tetragonal SrAg12 (space group I4/mmm) | r2SCAN meta-GGA | states at the Fermi level 0.30 per eV per atom